DFT results

| crystal | space group | system | functional | remark | result |
|---|---|---|---|---|---|
| diamond (C) | - | +3.6% biaxial strain in the (001) plane, other dimensions held | PBE | - | strain energy 49.59 meV atom⁻¹; average in-plane normal stress (+ tensile, − compressive) 35.28 GPa |
| MoHfN$_2$ | P-3m1 | -1.5% biaxial strain in the (0001) plane | PET-OMat-S (machine-learned potential) | - | strain energy 5.410 meV atom⁻¹; average in-plane normal stress (+ tensile, − compressive) -5.263 GPa |
| Ni$_3$PtGe$_4$ | Pm | +2.25% biaxial strain in the (100) plane | MACE-MPA-0 (machine-learned potential) | - | strain energy 4.351 meV atom⁻¹; average in-plane normal stress (+ tensile, − compressive) 2.067 GPa |
| IrHfCaSrO$_6$ | I-4 | +2.25% uniaxial strain along [100], other dimensions held | MACE-MPA-0 (machine-learned potential) | - | strain energy 4.513 meV atom⁻¹; axial stress under uniaxial loading (tensile positive) 4.948 GPa |
| hexagonal-diamond Ge | P6$_3$/mmc | +2.4% uniaxial strain along [11-20] | GFN1-xTB (tight binding) | - | strain energy 3.560 meV atom⁻¹; axial stress under uniaxial loading (tensile positive) 1.857 GPa |
| K$_2$Te$_3$ | Pnma | +2.25% biaxial strain in the (001) plane | PBEsol | - | strain energy 2.527 meV atom⁻¹; average in-plane normal stress (+ tensile, − compressive) 0.625 GPa |
| A7 Sb | - | +1.5% uniaxial strain along [0001] | PBEsol | - | strain energy 0.544 meV atom⁻¹; axial stress under uniaxial loading (tensile positive) 0.545 GPa |
| SnSiO$_4$ | P2 | +2.4% biaxial strain in the (100) plane, other dimensions held | rigid-ion Morse (force field) | - | strain energy 4.132 meV atom⁻¹; average in-plane normal stress (+ tensile, − compressive) 1.806 GPa |
| tetragonal Ruddlesden-Popper Sr3Hf2O7 | I4/mmm | -1% uniaxial strain along [110] | SevenNet-l3i5 (machine-learned potential) | - | strain energy 0.870 meV atom⁻¹; axial stress under uniaxial loading (tensile positive) -1.860 GPa |
| In4PAs2Sb | Pmm2 | +2.4% biaxial strain in the (001) plane, other dimensions held | PET-OMat-S (machine-learned potential) | - | strain energy 10.55 meV atom⁻¹; average in-plane normal stress (+ tensile, − compressive) 2.194 GPa |
| NiCoSi$_4$ | C2/m | +1.5% biaxial strain in the (001) plane, other dimensions held | SevenNet-l3i5 (machine-learned potential) | - | strain energy 6.414 meV atom⁻¹; average in-plane normal stress (+ tensile, − compressive) 5.023 GPa |
| Ti$_3$SiSe$_8$ | C2/m | -0.8% biaxial strain in the (100) plane | PET-OMat-S (machine-learned potential) | - | strain energy 0.985 meV atom⁻¹; average in-plane normal stress (+ tensile, − compressive) -0.904 GPa |
| AuCuSn2 | P-3m1 | -1.5% uniaxial strain along [0001] | optB88-vdW | doubtful | strain energy 1.754 meV atom⁻¹ |
| SnGe$_2$O$_6$ | C2 | -2.4% biaxial strain in the (001) plane | TPSS | - | strain energy 3.087 meV atom⁻¹; average in-plane normal stress (+ tensile, − compressive) -1.124 GPa |
| Ta2MoReS8 | Cm | +2.4% biaxial strain in the (100) plane, other dimensions held | PBE+D3(BJ) | - | strain energy 15.69 meV atom⁻¹; average in-plane normal stress (+ tensile, − compressive) 5.932 GPa |
| NbTaAs$_2$ | Imm2 | -0.5% biaxial strain in the (001) plane | optB88-vdW | - | strain energy 0.821 meV atom⁻¹; average in-plane normal stress (+ tensile, − compressive) -1.513 GPa |
| HfNiSi2 | Pmn21 | +0.75% biaxial strain in the (001) plane | PET-OMat-S (machine-learned potential) | - | strain energy 1.204 meV atom⁻¹; average in-plane normal stress (+ tensile, − compressive) 1.761 GPa |
| Heusler MnNi2Ge | Fm-3m | +1.5% uniaxial strain along [001] | PET-OMat-S (machine-learned potential) | - | strain energy -0.095 meV atom⁻¹; axial stress under uniaxial loading (tensile positive) -0.181 GPa |
| ZrGeTe$_4$ | Cmc2$_1$ | +1.5% shear strain between [100] and [001] | PBE+D3(BJ) | - | strain energy 0.403 meV atom⁻¹; shearing stress (τ) 0.310 GPa |
| Ir$_2$RuWO$_8$ | Cmmm | -3% biaxial strain in the (100) plane | MACE-MPA-0 (machine-learned potential) | - | strain energy 33.52 meV atom⁻¹; average in-plane normal stress (+ tensile, − compressive) -16.78 GPa |
| NbO$_2$ | I4$_1$/a | +0.75% biaxial strain in the (001) plane | MACE-MPA-0 (machine-learned potential) | - | strain energy 1.071 meV atom⁻¹; average in-plane normal stress (+ tensile, − compressive) 1.891 GPa |
| Pd$_4$LaGd | F-43m | +1% biaxial strain in the (001) plane | PET-OMat-S (machine-learned potential) | - | strain energy 1.364 meV atom⁻¹; average in-plane normal stress (+ tensile, − compressive) 1.061 GPa |
| ZnMgO$_2$ | P4/mmm | -4.5% uniaxial strain along [100], other dimensions held | PBEsol | - | strain energy 21.32 meV atom⁻¹; axial stress under uniaxial loading (tensile positive) -16.29 GPa |
| MoTe$_2$ | - | two-dimensional (2D) nanosheet, -0.5% biaxial strain in its plane | Stillinger-Weber (force field) | - | strain energy 0.619 meV atom⁻¹; average in-plane stress (tensile positive) -0.543 N/m |